| crystal | space group | case | theory | remark | surface energy [J m⁻²] |
|---|---|---|---|---|---|
| cubic Pd3V(111) | Pm-3m | 11.1 Å film | optB86b-vdW | doubtful: it includes the strain energy of another functional's geometry | 1.93 |
| Nb8Fe | Fmmm | (001) surface, 20.5 Å film | N12 | doubtful: it includes the strain energy of another functional's geometry | 2.53 |
| orthorhombic ordered Hf0.5Ti0.5Ge2(010) | Amm2 | 7.4 Å film | vdW-DF2 | doubtful: it includes the strain energy of another functional's geometry | 0.97 |
| hexagonal Zn3CuNb2(10-10) | P63/mmc | 4.3 Å film | BEEF-vdW | doubtful: it includes the strain energy of another functional's geometry | 1.70 |
| monoclinic Cu3TlSe2(110) | C2/m | 11.1 Å film | DFT (PBEsol) | - | 0.38 |
| monoclinic Mo8W2Nb(110) | C2/m | 8.3 Å film | DFT (r2SCAN) | - | 3.41 |
| orthorhombic Ni4Ru(001) | Immm | 18.6 Å film | r²SCAN-L | doubtful: it includes the strain energy of another functional's geometry | 2.24 |
| orthorhombic Mo2W3V3(010) | Immm | 4.4 Å film | PET-OMat-S (machine-learned potential) | - | 2.81 |
| orthorhombic BiPbFr(100) | Imm2 | 10.3 Å film | DFT (PBEsol) | - | 0.18 |
| monoclinic GdO2(010) | C2/m | 3.9 Å film | DFT (r2SCAN) | - | 1.20 |
| Ti4FeRh | P4/mmm | (110) surface, 4.2 Å film | hybrid DFT (HSE06) | doubtful: it includes the strain energy of another functional's geometry | 2.29 |
| monoclinic Al2Ga3InN6(100) | C2 | 14.4 Å film | DFT (r2SCAN) | - | 2.14 |
| Ta3MoN4 | P2/m | (110) surface, 12.5 Å film | hybrid DFT (HSE06) | doubtful: it includes the strain energy of another functional's geometry | 2.42 |
| tetragonal In4Cu(001) | P4/nbm | 17.3 Å film | SG4 | doubtful: it includes the strain energy of another functional's geometry | 0.54 |
| orthorhombic GaAsO4(110) | C2221 | 10.0 Å film | DFT (r2SCAN) | - | 0.79 |
| Ni2CuIn | I-4m2 | (100) surface, 3.7 Å film | DFT (LDA) | doubtful: it includes the strain energy of another functional's geometry | 1.73 |
| Ba2Rh | P-3m1 | (11-20) surface, 11.1 Å film | mBEEF | doubtful: it includes the strain energy of another functional's geometry | 0.26 |
| hexagonal ZnPt2Sc(10-10) | P63/mmc | 11.1 Å film | hybrid DFT (HSE06) | doubtful: it includes the strain energy of another functional's geometry | 1.94 |
| monoclinic ZnY6Se5(010) | C2/m | 6.1 Å film | DFT (r2SCAN) | - | 0.96 |
| LaYAuZn | P4mm | (110) surface, 5.1 Å film | r²SCAN+SOC | - | 1.00 |
| orthorhombic NbTi5(010) | Amm2 | 9.8 Å film | hybrid DFT (HSE06) | doubtful: it includes the strain energy of another functional's geometry | 2.02 |
| alpha-ThCl4(100) | - | 12.9 Å film | hybrid DFT (HSE06) | - | 0.10 |
| monoclinic RhY2Si2(010) | C2/m | 4.2 Å film | DFT (r2SCAN) | - | 1.69 |
| monoclinic Sr4O3F2(110) | C2/m | 10.2 Å film | PBEsol+D3 | - | 1.43 |